Calculated properties

cubic indium monophosphide (F-43m), Pd replacing In, overall spin moment 2 μB when the defect charge is +1, 3 μB when it is 0 | HSE06 (remark: the same atoms are lower as another defect; the spin is unsure) | mass-weighted structural difference ΔQ = (Σ m_i ΔR_i²)^½ between charge states +1 and 0: 1.88 amu^½ Å | largest atomic displacement between the +1 and 0 charge states: 0.09 Å
hydroxylated (-111) surface of monoclinic HfO2 with 2.3 terminal and 2.3 bridging OH groups per nm², surface Hf atom (bonded to 6 O, and to Cl of the adsorbate; 1.9 Å below the adsorbate-free surface's top heavy atom; one of 2 alike) beside the adsorbed product of the step O-MoCl4* + H2O → O-MoCl3(OH)* + HCl (earlier: MoCl5 binds at O-H and loses Cl as HCl), surface concentration Γ = 0.76 nm⁻² | r²SCAN ΔSCF on r²SCAN+rVV10 geometries (remark: its lab check passed, but had no case like this; the product may have lower forms; less sure for a transition metal in a compound) | Hf 4f7/2 core-level shift with respect to the substrate line: 0.10 eV | initial-state contribution to the substrate-referenced hafnium 4f7/2 binding-energy shift: 0.08 eV | final-state (screening) contribution to the Hf 4f7/2 binding energy shift from the substrate line: 0.02 eV
hexagonal La2O3 (P-3m1), Si on La's site next to interstitial H, charge +1, spin 1/2, about C1 symmetry, nucleus: La with 7 O at 2.34 to 2.75 Å, 6.74 Å from the atom with the most spin | DD-PBE0 on HSE06 geometries (remark: hardly checked against measurements for such a metal; this charge is never the stable one; probably depends on the cell's size; the orbital term is left out, and may be large; the isotropic part lacks core polarization) | A_iso(¹³⁹La): 24.7 MHz | anisotropic ¹³⁹La hyperfine coupling constant b (A∥ = a + 2b): -0.38 MHz
Ag (Fm-3m), Cd migration by the vacancy mechanism, on Ag's site, paired with a vacancy of Ag | optB86b-vdW on r²SCAN geometries (remark: not checked against measurements) | barrier to long-range 3D migration: 0.65 eV | peak energy of the highest impurity–vacancy exchange step, measured from the most strongly bound impurity–vacancy pair: 0.48 eV | impurity–vacancy binding energy (positive if attractive): 0.04 eV
bare tetragonal W2N(001), of the β-Mo2N type, in the lower form that is left once adsorbed OH is removed | r²SCAN+rVV10 (remark: the clean slab may have lower forms; the surface is metastable, as it has a lower form) | electron work function: 3.9 eV
C_O-H complex near the a-HfO2/a-In2O3 interface, 2.3 Å from interface 1 on the amorphous In2O3 side | r²SCAN (remark: one site in one model; includes a wider rearrangement of the stack; not checked against measurements) | binding energy E_b referenced to an isolated H atom, positive for a bound state, with the defect charge unchanged at +4: 1.82 eV
monoclinic zirconium(IV) oxide, vanadium replacing Zr, overall spin moment 1 μB when the defect charge is +2, 0 μB when it is +1 | HSE06 (remark: the same atoms are lower as another defect; such values missed their lab check) | 1D effective phonon energy ħΩ, charge +2, +2/+1 CCD: 33 meV | ΔE_rel at q = +1, initial geometry q = +2: 1.26 eV | dimensionless Huang–Rhys coupling constant S for the defect relaxing in charge state +1 from its charge +2 geometry: 30 | 1D effective phonon energy ħΩ, charge +1, +2/+1 CCD: 38 meV | FWHM at 0 K of the luminescence from electron capture by a centre of charge +2: 0.58 eV
GaSb (gallium(III) antimonide) (F-43m), strained along the (100) plane normal, no lateral cell relaxation | r²SCAN | volume strain ε_V in tension at ε = 36%: 36.0 % | volume strain ε_V in tension at ε = 39%: 39.0 % | volume strain ε_V in tension at ε = 42%: 42.0 %
4H-carborundum (P63mc), W replacing C, 4H, W on the C(h) site, off-center (interstitial–vacancy-like), q = +3, 1 unpaired electron, 1×10²⁰ cm⁻³, no free-carrier scattering, direction-averaged | PBEsol (partly with r²SCAN force constants) + T-matrix and Boltzmann transport (remark: the same calculation in r2SCAN missed its lab check on dopants that give free carriers; the defect's scattering is probably a little low; leaves out scattering by the defect's spin or reorientation; from a small supercell, whose images affect the defect strongly) | κ_lat(200 K): 109 W/m·K | κ_lat(400 K): 66.0 W/m·K | κ_lat(600 K): 51.3 W/m·K
adsorbed CF2 on clean RuO2(110), molecular adsorbate, areal density 0.85 nm⁻² | r²SCAN+rVV10 (remark: the slab's magnetism is unchecked; the slab's magnetism is probably much exaggerated) | d_min(C_ads-Ru_surf): 2.16 Å | d_min(C_ads-O_surf): 1.35 Å | largest Δd(C-F) on adsorption: 0.051 Å
detachment of CF3C(O)CC(CF3)O from the Ir adatom of Ir(CF3C(O)CC(CF3)O)* on Ir(100), with CF3C(O)CC(CF3)O remaining on the surface | harmonic transition-state theory on rev-vdW-DF2 (remark: this method missed its lab check on barriers) | log10 of the forward rate constant in s⁻¹ at 200 °C: 3.1 | log10 of the forward rate constant in s⁻¹ at 300 °C: 5.0 | log10 of the forward rate constant in s⁻¹ at 400 °C: 6.3 | log10(k_rev/s⁻¹) at 300 °C, per site at unit coverages: 4.8
vacancy-compensated Sr-doped Pca2₁ HfO2, Sr on 3.12% of cation sites and vacancies on 1.56% of O sites, ε = +2% (biaxial), (001) film, Hf31SrO63 SQS supercell, uniform P reversal, spacer and polar layers trading places | r²SCAN+rVV10 | mean anion displacement between the two polarization states, relative to the cations: 0.493 Å | average dynamical charge per anion along the switching path: -1.86 e
adsorbed CH3OH on Si/Ti-terminated Ti5Si3(0001) | RPBE//rev-vdW-DF2 (remark: the same calculation in rev-vdW-DF2 missed its lab check on binding energies; the program warned about an electronic state) | harmonic-oscillator adsorption free energy at 10 Pa, 200 °C: 0.68 eV | harmonic-oscillator adsorption free energy at 10 Pa, 300 °C: 0.91 eV | harmonic-oscillator adsorption free energy at 10 Pa, 400 °C: 1.14 eV
S vacancy with added F near the interface of h-BN on monolayer MoS2, 1.5 Å inside the MoS2 monolayer, measured from interface 1 | HSE06+D3(BJ) (remark: one site in one model) | total spin moment in charge state -1: 0.00 μ_B | distance from the F atom to its nearest bonded neighbor, Mo, in the -1 charge state: 2.129 Å | IAO partial charge on F (charge state -1): -0.53 e
tetragonal (P42/nmc) Hf0.25Zr0.75O2 with Gd on 6.25% of the cation sites and compensating vacancies on 1.56% of the O sites, stress-free, one quasi-random Zr23Hf7Gd2O63 cell | r²SCAN (remark: not checked against measurements) | mean optical dielectric constant: 4.93
second intermediate on the aqueous F⁻ pathway for breaking the Si-Si bond of the SiH2(SiH3)-SiH3 silicon cluster, 2 further explicit waters, etchant at 1 mol/L, associative path; at this point: with the bond broken and a new group on the center | ωB97M-V/SMD//B3LYP-D4 | q_IAO(central Si): 0.89 e | IAO-derived partial atomic charge on the Si being displaced: -0.30 e | Wiberg bond order of the new Si–F bond: 0.54